First-principles data

Calculations on a C atom (in C2H6Ga; bonded to 3 H and Ga; one of 2 alike) of the adsorbed product of the step GaMe3 → GaMe2* + Me* on bare Al(111) surface (0.91 nm⁻² coverage) with r2SCAN on r2SCAN+rVV10 geometries (remark: the product may have lower forms) yield a ground-state Bader charge of C of -0.39 e, a Bader charge on C in the core-hole state, including the charge of the hole of -1.22 e and a gain in QTAIM electron population of the adsorbate due to the core hole (exaggerates the charge transfer) of 0.71.
With LAK on r2SCAN geometries, we obtain for an O atom (bonded to 1 In and 2 Ga; 2.69 Å from the defect) at an O vacancy holding one H (charge +1; as H on metal; the missing O was bonded to 2 In, 1 Ga and 1 Zn; nearest metals Ga at 1.8 Å, Zn at 2.3 Å, In at 2.6 Å, In at 2.9 Å and In at 3.1 Å) in a-InGaZnO (In:Ga:Zn = 3:1:1) (remark: such values missed their lab check; a learned potential made the glass) a ¹⁷O C_Q of 4.45 MHz.
Calculations on gaseous GeMe3(O2CH) (name: (formato)trimethylgermane) with binary-encounter-Bethe (BEB) theory on G0W0 levels//ωB97X-D3(BJ) (remark: not checked against measurements) yield a total electron-impact ionization cross section Q_ion(100 eV) of 17.5 Å², a total electron-impact ionization cross section Q_ion(200 eV) of 14.1 Å², a total electron-impact ionization cross section Q_ion(500 eV) of 8.34 Å² and a total electron-impact ionization cross section Q_ion(1000 eV) of 5.07 Å².
Calculations on Rh (fcc) sigma-9 (114)[1-10] symmetric tilt boundary containing Mo (solute on the Rh site 1.1 Å away from the interface plane, boundary area of 1.23 nm² per solute atom) with r²SCAN (remark: this method missed its lab check) yield an energy change on moving the solute from a substitutional site in bulk Rh to the segregation site of -0.22 eV.
With harmonic transition-state theory on r2SCAN+rVV10//rev-vdW-DF2, we obtain for SiH3I* → SiH2I* + H* on the Sc/Si-terminated ScSi(010) surface (lattice constants c < a < b) (remark: the same calculation in rev-vdW-DF2 missed its lab check on barriers; a pose with a barely broken bond is lower; the path may rise further; the barrier may be far too high, as the path may not begin at the reactant's lowest pose; it probably has a faster way to split; only an estimate, as no saddle converged) a log10(k_1/s⁻¹), forward step, T = 200 °C of -0.6, a log10(k_1/s⁻¹), forward step, T = 300 °C of 1.8 and a log10(k_1/s⁻¹), forward step, T = 400 °C of 3.5.
Calculations on one impact of a neutral 75 eV Ar atom on fluorinated monoclinic HfO2(-111) surface with 18.3 F atoms per nm² (normal incidence, impact parameters 1.14 Å to F (1.0 Å above the surface) and 1.30 Å to Hf (0.5 Å below), slab at 0 K, depth measured from the topmost host atom, positive inward) with r2SCAN molecular dynamics (remark: one trajectory, not a mean) yield a ΔE_pot(t = 22.3 fs) of 25.40 eV, a ΔE_pot(t = 23.3 fs) of 27.45 eV, a ΔE_pot(t = 102.3 fs) of 47.43 eV, a ΔE_pot(t = 356.9 fs) of 27.68 eV, a ΔE_pot(t = 578.7 fs) of 20.07 eV and a ΔE_pot(t = 806.3 fs) of 12.80 eV.
With r²SCAN, we obtain for W impurity in N1 Ta1 (space group P-62m) (chemical potentials bounded by the elemental phases or spontaneous vacancy formation, competing compounds not considered) (remark: not checked against measurements; may not be converged with the cell's size; this route is in doubt) an equilibrium E_a for interstitial diffusion from the ground-state site, Ta-rich of 10.69 eV and an equilibrium E_a for interstitial diffusion from the ground-state site, N-rich of 13.39 eV.
Calculations on carbon atoms inserted at random interstitial positions in Co1 Si2 (space group Fm-3m) (12.1 per 100 lattice sites, begun near sites of Co, with those atoms pushed between the sites instead) with GGA-PBEsol (remark: the lattice partly rebuilt itself on relaxing; a cell changed shape, which a film might not allow; not fully relaxed; cells with the interstitials begun elsewhere end lower) yield a mass density of 5.01 g/cc and a (V − V_perfect)/V_perfect at equal number of lattice sites (uncertainty ≥ 0.5 pp) of 5.4 %.
With rev-vdW-DF2, we obtain for an ordered monolayer of the thiol C12H10S (R-SH → RS* + H*, R = biphenyl-4-yl, H* on a surface anion) on bare rutile SnO2(110) (2-molecule cell, 4.66 molecules/nm²) (remark: sensitive to the slab's thickness) an average number of bonds anchoring the adsorbate to the surface of 1 per molecule and an average S(molecule)–Sn(surface) bond distance of 2.59 Å.
Calculations on S trapped at a vacancy of Si in VSi2 (space group P6222) (S next to 5 V and 7 Si, including the vacancy's formation, S taken from H2S with release of H2, removed Si referred to the pure element) with PBEsol on rescaled r2SCAN geometries (remark: not checked against measurements) yield a heat of solution without zero-point correction of 0.84 eV and a ZPE-corrected solution energy (ZPE from r2SCAN) of 0.75 eV.
Calculations on the Mo impurity on the (110) surface of W (space group Im-3m) (substitutional Mo on a mid-terrace top-layer W site of unreconstructed vicinal (5 4 -1), 11.6 Å wide terraces, one Mo every 8.2 Å along the [1-11] step direction) with GGA-PBEsol yield a magnetic moment on the Mo atom of 0.0 μB.
With LAK on r2SCAN geometries, we obtain for an O atom (bonded to 2 Ga and 1 Zn at 1.81 to 1.94 Å) in amorphous GaZnO_x (Ga/Zn = 1/1) (pristine, quenched model 7) (remark: such values missed their lab check; a learned potential made the glass) a ¹⁷O C_Q of 4.87 MHz.
With r²SCAN, we obtain for an O–P defect pair (O(Se)–P(Se)) in 2H-WSe2 (2H polytype, at the measured lattice, charge -1, C3v symmetry, atom: the defect's P, with 3 W and 1 O as neighbours) a largest eigenvalue of the on-site force-constant matrix (all other atoms held fixed) of 18.0 eV/Å², an intermediate principal value of the onsite force-constant tensor Φ_ii (all other atoms clamped) of 11.1 eV/Å² and a smallest eigenvalue of the on-site force-constant matrix with all other atoms held fixed of 10.9 eV/Å².
With transition-state theory with Eckart tunneling on PW6B95-D3(BJ)//ωB97X-D3(BJ), we obtain for the bimolecular gas-phase abstraction step CF3 + AlH(CH3)2 → CHF3 + AlH(CH2)(CH3) a log₁₀ of the second-order rate constant (cm³ molecule⁻¹ s⁻¹) in the infinite-pressure limit at 100 °C of -17.8, a log₁₀ of the second-order rate constant (cm³ molecule⁻¹ s⁻¹) in the infinite-pressure limit at 200 °C of -17.1, a log₁₀ of the second-order rate constant (cm³ molecule⁻¹ s⁻¹) in the infinite-pressure limit at 300 °C of -16.6 and a log₁₀ of the second-order rate constant (cm³ molecule⁻¹ s⁻¹) in the infinite-pressure limit at 400 °C of -16.2.
Calculations on polar orthorhombic Hf0.5Zr0.5O2 (space group Pca2_1) with 6.25% of the cations replaced by Y and 6.25% by Ta (on a (001) polar-phase template at 0% epitaxial strain, in its own energetically favored orientation, one Hf14Zr14Y2Ta2O64 quasirandom configuration) with GGA-PBEsol (remark: not checked against measurements) yield a calculated band gap E_g (counting any defect levels) of 3.7 eV.
With RPBE ΔSCF on r2SCAN+rVV10 geometries, we obtain for a surface Co atom (bonded to 9 Co, and to Cl of the adsorbate; 0.1 Å above the adsorbate-free surface's top heavy atom; one of 4 alike) beside intact adsorbed MoOCl4 on bare Co(0001) surface (1.19 nm⁻² coverage) (remark: its lab check passed, but had no case like this; at best metastable, as a reacted form is lower; about the mean of a spin-split line) a XPS chemical shift of Co 2p3/2 from the substrate component of -0.22 eV.
With r2SCAN+rVV10, we obtain for the band of the Si-N stretch of NH2 bonded to Si (mixed with the motion of the slab's own bonds; one mode per cell) at the reacting site before the step N-H* + SiCl4 → N-SiCl3* + HCl on β-Si3N4(0001) (NH2: 6.0 nm⁻², NH: 6.0 nm⁻²) (cell area 1.5 nm²) (remark: such values missed their lab check in r2SCAN+rVV10) a harmonic wavenumber of 839 cm^-1 and an ω_harm (D in place of H) of 798 cm^-1.
Calculations on one impact of a neutral 15 eV Ar atom on reconstructed amorphous Al2O3 with F (normal-incidence trajectory aimed 0.1 Å off the highest atom (F), 0.07 Å from F at height 1.3 Å above the top and 0.98 Å from top-level Al, slab at 0 K, depths from the highest host atom, positive downward) with r2SCAN molecular dynamics (remark: the total energy wasn't well conserved; one trajectory, not a mean; a learned potential made the glass) yield a slab kinetic energy at 397.9 fs of 3.69 eV and a slab kinetic energy at 439.9 fs of 3.31 eV.
Calculations on a Rh monomer on Re(0001) with transition-state theory on PBEsol with r2SCAN+rVV10's prefactor (remark: the same calculation in r2SCAN+rVV10 missed its lab check on barriers) yield a Γ_hop per path in the easiest direction at 25 °C of 390 s⁻¹, a Γ_hop per path in the easiest direction at 100 °C of 39000 s⁻¹, a Γ_hop per path in the easiest direction at 250 °C of 7.5e+06 s⁻¹ and a Γ_hop per path in the easiest direction at 400 °C of 1.4e+08 s⁻¹.
Calculations on an In atom (bonded to 5 O; 3.91 Å from the defect) at an O vacancy holding two H (charge +2; as one H on metal and a hydroxyl; the missing O was bonded to 2 In and 1 Zn; nearest metals In at 1.8 Å, Zn at 2.5 Å, Zn at 2.7 Å, In at 2.8 Å and Zn at 3.2 Å) in a-InGaZnO (In:Ga:Zn = 2:1:2) with LAK on r2SCAN geometries (remark: such values missed their lab check, which had only other elements; a learned potential made the glass; the structure isn't a minimum in HSE06; includes a lasting rearrangement of the glass) yield a C_Q(¹¹⁵In) of 348 MHz.
With HSE, we obtain for a C–S defect pair (C(O)–S(O)) in beta-Ga2O3 (space group C2/m) (charge +1, spin 1/2, on the O site with 3 Ga at a mean 1.91 Å and the O site with 3 Ga at a mean 1.91 Å, about C1 symmetry, nucleus: Ga with 5 O at 1.92 to 2.09 Å and 1 S at 2.35 Å, 3.32 Å from the atom with the most spin) (remark: this charge is never the stable one) a ⁶⁹Ga quadrupolar coupling constant C_Q of 7.24 MHz, a η_EFG of 0.87, a Voronoi atomic spin population ρ of 0.011 electrons, a site-projected net spin of s character (PAW sphere) of 0.003 electrons, a p-projected spin magnetization within the atom's PAW sphere of 0.004 electrons and a d-projected spin magnetization within the atom's PAW sphere of 0.002 electrons.
With r²SCAN, we obtain for an In atom (bonded to 6 O; 3.13 Å from the defect) at an O vacancy (charge +2; the missing O was bonded to 4 In; nearest metals In at 2.1 Å, In at 2.4 Å, In at 2.6 Å, In at 3.1 Å and In at 3.1 Å) in amorphous In-Zn oxide (In:Zn = 5:1) (remark: such values missed their lab check, which had only other elements; a learned potential made the glass) a C_Q(¹¹⁵In) of 212 MHz and a quadrupolar asymmetry of 0.56.
With RPBE, we obtain for diffusion of the pair of substitutional Cu and a vacancy on Ti sites along the Σ11 (113)[1-10] symmetric tilt grain boundary in rock-salt TiN (remark: not checked against measurements) a point-defect segregation energy from bulk TiN (negative if exothermic) of -1.99 eV.
With ωB97M-V/C-PCM//B3LYP-D4 with no outer waters and a literature proton hydration energy, we obtain for the aqueous equilibrium [In(C10H13N2O8)(H2O)] + H2O ⇌ [In(C10H12N2O8)(H2O)2]⁻ + H⁺ (ligand, in any protonation state: ethylenediaminetetraacetate) (remark: the same calculation in ωB97M-V/SMD missed its lab check) an acid dissociation constant (pKa) at 25 °C of -1.4.
With r²SCAN, we obtain for interstitial H in amorphous In-Ge oxide (In:Ge = 5:1) (charge -1, as a hydroxyl whose O is bonded to In at 2.20 Å, In at 2.35 Å, In at 2.40 Å, with the next O 1.83 Å from H) (remark: a learned potential made the glass; this method's wavenumbers just missed their lab check) a harmonic vibrational frequency of the O-H stretch of 3438 cm^-1, a R_O-H of 0.977 Å and a Bader charge of H of 0.59 e.
With HSE06 (partly with r2SCAN force constants) + T-matrix and Boltzmann transport, we obtain for interstitial Ni (Ni(i)) in zinc-blende InP (defect charge +1, spin moment 1 μ_B, 1×10²⁰ defects per cm³, phonon-electron scattering not included) (remark: the same calculation in r2SCAN missed its lab check on dopants that give free carriers; the defect's scattering is probably a little low; leaves out scattering by the defect's spin or reorientation; from a small supercell, whose images affect the defect strongly) a phonon thermal conductivity degradation (T = 300 K) of 63 % and an increase in thermal resistivity at 300 K of 24 m K/kW.
Calculations on the reaction Si2Cl6* → 2 SiCl3* on Ni-terminated δ-Ni2Si(100) (axes b < a < c) precovered with 13.4 Si per nm² (1.05 nm² cell) with optB88-vdW//rev-vdW-DF2 (remark: the same calculation in rev-vdW-DF2 missed its lab check on clean surfaces' barriers; the surface itself rearranges; a lower path, on which other bonds change too, may exist; only an estimate, as no saddle converged) yield a transition-state energy relative to the separately adsorbed products of 2.33 eV.
Calculations on an In atom (bonded to 5 O and 1 H; to 6 O without the defect; 1.93 Å from the defect) at an O vacancy with one H 3.0 Å away (charge -1; as H on metal; the missing O was bonded to 1 In, 1 Ga and 1 Zn; the metals nearest to the vacant site are Zn at 1.6 Å, In at 2.0 Å, Ga at 2.5 Å, Zn at 3.1 Å and Zn at 3.5 Å) in a-InGaZnO4 cooled at a rate of 270 × 10¹² K/s with r²SCAN (remark: such values missed their lab check, which had only other elements; a learned potential made the glass; it may ionize in a larger cell; metals trap two of the electrons, and in HSE06 such forms are almost never as stable as charge +1; includes a lasting rearrangement of the glass) yield a C_Q(¹¹⁵In) of 191 MHz and a quadrupolar asymmetry of 0.64.
With r²SCAN, we obtain for the Sb PKA in Sb2 Te3 (tetradymite, CN = 6 (Te), 140-atom cell, T = 0 K, r2SCAN+rVV10 cell parameters, knock-on direction ≈3° off [000-1] and 49° off the line to a bonded neighbour, straight path missing the Sb atom 4.0 Å ahead by 2.3 Å, E_PKA = 5.76 eV, single trajectory) (remark: not checked against measurements) a total formation energy of the relaxed residual defects of 2.77 eV.
With LAK on r2SCAN geometries, we obtain for an O atom (bonded to 3 In; 2.87 Å from the defect) at an O vacancy holding one H (charge +1; as H on metal; the missing O was bonded to 2 In and 2 Zn; nearest metals In at 1.9 Å, Zn at 2.0 Å, Zn at 2.4 Å, In at 2.6 Å and Ga at 3.5 Å) in a-InGaZnO (In:Ga:Zn = 5:1:3) (remark: such values missed their lab check; a learned potential made the glass) a ¹⁷O C_Q of 4.67 MHz.
With RPBE//rev-vdW-DF2, we obtain for the reaction Hacac* → acac* + H* on Al/Cu-terminated θ-CuAl2(101) (Hacac: acetylacetone (enol), acac: acetylacetonate) (remark: the reactant is unbound in this method, so this means little) a transition-state energy relative to the adsorbed reactant of 0.05 eV.
With HSE06 ΔSCF on r2SCAN+rVV10 geometries, we obtain for a surface N atom (bonded to 3 Ga, and to C of the adsorbate; level with the adsorbate-free surface's top heavy atom) beside intact adsorbed acetylacetone (enol) on clean GaN(10-10) (1.01 nm⁻² coverage) (remark: its lab check passed, but had no case like this; at best metastable, as a reacted form is lower) a N 1s BE (vs. E_vac of the adsorbate-free surface, one-point calibration to experiment) of 402.24 eV and a XPS chemical shift of N 1s from the substrate component of 0.45 eV.